Computed values

[DD-PBE0 on HSE06 geometries] monoclinic HfO2, N interstitial, charge +2, spin 1/2, about C1 symmetry, nucleus: Hf with 7 O at 2.03 to 2.26 Å and 1 N at 2.93 Å, 2.93 Å from the atom with the most spin (remark: the isotropic part lacks core polarization): A_iso(¹⁷⁷Hf) = 21.4 MHz, ¹⁷⁷Hf anisotropic hyperfine parameter b (A∥ = a + 2b) = 1.68 MHz